| Formula | System | Method | Remark | Result |
|---|---|---|---|---|
| O vacancy with 2 H atoms added near the interface between Al2O3 and Ge(001) | a-Al2O3, 0.4 Å from interface 1 = upper Ge(001) surface in contact with Al2O3 | r2SCAN meta-GGA | one site in one model; the passivant doesn't stay bonded at the defect; not checked against measurements | energy required to remove 2 H as free atoms, with the charge staying at 0 5.83 eV; Eb relative to 2 isolated H atoms (Eb > 0 if bound), EF at the valence band maximum of Ge 5.83 eV; binding energy vs. 2 free H atoms (bound if > 0), Fermi energy at the centre of the Ge gap 5.83 eV; binding energy relative to 2 atomic H (positive if bound), EF = E_VBM + Eg of Ge 5.83 eV |
| an S vacancy with added 2 H near the interface of amorphous SiO2 on monolayer MoS2 | 1.5 Å into the monolayer MoS2 from interface 1 | HISS | one site in one model; not checked against measurements | energy required to remove 2 H as free atoms, with the charge staying at +1 5.93 eV; energy required to remove 2 H as free atoms, with the charge staying at 0 4.89 eV; binding energy (positive if bound) relative to 2 free H atoms (Fermi level at the VBM of monolayer MoS2) 6.18 eV; binding energy (positive if bound) relative to 2 free H atoms (Fermi level at mid-gap of monolayer MoS2) 4.89 eV |
| an O vacancy with added 2 H near the interface of amorphous Al2O3 on amorphous SiO2 | 0.5 Å into the amorphous SiO2 from interface 1 | HSE06 hybrid DFT | one site in one model; a lower state of another sort isn't counted; the passivant doesn't stay bonded at the defect; includes a wider rearrangement of the stack; an unsure charge correction; not checked against measurements | Eb relative to 2 free H atoms (positive if bound), EF at the VBM of a-Al2O3 9.99 eV |
| a Si vacancy with added 2 H near the interface of Si3N4 on Si(001) | 1.2 Å into the Si from interface 1 | HISS | one site in one model; includes a wider rearrangement of the stack; its rebonding leaves an atom further out short of a bond; not checked against measurements | energy required to remove 2 H as free atoms, with the charge staying at 0 6.74 eV; Eb relative to 2 isolated H atoms (Eb > 0 if bound), EF at the valence band maximum of Si 6.74 eV |
| O vacancy with added 2 H near the interface of SiO2 on Si(001) (model 3) | 1.8 Å from interface 1 on the amorphous SiO2 side | HISS | one site in one model; its depth differs with its charge; not checked against measurements | energy required to remove 2 H as free atoms, with the charge staying at 0 5.35 eV; Eb relative to 2 isolated H atoms (Eb > 0 if bound), EF at the valence band maximum of Si 5.35 eV; binding energy vs. 2 free H atoms (bound if > 0), Fermi energy at the centre of the Si gap 5.35 eV; binding energy relative to 2 atomic H (positive if bound), EF = E_VBM + Eg of Si 5.35 eV |
| V_S–2H complex near the a-HfO2/monolayer WS2 interface | 1.5 Å from interface 1 in monolayer WS2 | HISS | one site in one model; its depth differs with its charge; not checked against measurements | energy required to remove 2 H as free atoms, with the charge staying at 0 5.79 eV; binding energy (positive if bound) relative to 2 free H atoms (Fermi level at the CBM of monolayer WS2) 5.11 eV |
| an O vacancy with added 2 H near the interface of amorphous SiO2 on amorphous InGaZnO4 (model 2) | 5.7 Å into the amorphous SiO2 from interface 2 | HSE06 hybrid DFT | one site in one model; includes a wider rearrangement of the stack; not checked against measurements | energy required to remove 2 H as free atoms, with the charge staying at +2 2.79 eV; binding energy of 2 H relative to free atoms (positive = bound), with the Fermi level at the conduction band minimum of amorphous InGaZnO4 5.05 eV |
| a Ga vacancy with added 2 H near the interface of SiO2 on the polar faces of GaN | 3.3 Å into the GaN from interface 1, the Ga face, (0001), of GaN against SiO2 | HISS | one site in one model; the defect moves or rebonds away from this site; a broken-symmetry spin state; not checked against measurements | energy to remove 2 H atoms to the free-atom limit, Fermi level at the top of the GaN valence band 7.39 eV |
| V_N + 2H defect close to the interface of Si3N4 on the polar faces of GaN | interface 1 between GaN (Ga face, (0001)) and amorphous Si3N4, 5.1 Å into the Si3N4 | HSE06 hybrid DFT | one site in one model; includes a wider rearrangement of the stack; the passivant doesn't stay bonded at the defect; not checked against measurements | energy required to remove 2 H as free atoms, with the charge staying at +1 5.35 eV; binding energy relative to 2 atomic H (positive if bound), Fermi level at the center of the GaN bandgap 5.61 eV; binding energy relative to 2 atomic H (positive if bound), EF = E_VBM + Eg of GaN 4.49 eV |
| V_O with 2 added H near the a-HfO2/a-Al2O3 interface | 0.1 Å from interface 1 on the amorphous Al2O3 side | r2SCAN meta-GGA | one site in one model; the defect moves or rebonds away from this site; a lower structure may be missing; a nearby site is lower; a lower state of another sort isn't counted; not checked against measurements | energy required to remove 2 H as free atoms, with the charge staying at +2 3.39 eV |
| an O vacancy with added 2 H near the interface of Al2O3 on GaN(0001) | 2.7 Å into the amorphous Al2O3 from interface 1, the Ga face, (0001), of GaN against Al2O3 | HISS | one site in one model; includes a wider rearrangement of the stack; a lower structure may be missing; the passivant doesn't stay bonded at the defect; not checked against measurements | energy to remove 2 H atoms to the free-atom limit, Fermi level at the top of the GaN valence band 6.66 eV |
| (V_O + 2H) defect near the interface of HfO2 with the GaN(0001) substrate | interface 1 between GaN (Ga face, (0001)) and amorphous HfO2, 0.8 Å into the HfO2 | HISS | one site in one model; includes a wider rearrangement of the stack; not checked against measurements | energy required to remove 2 H as free atoms, with the charge staying at 0 4.96 eV; binding energy relative to 2 atomic H (positive if bound), EF = E_VBM + Eg of GaN 4.96 eV |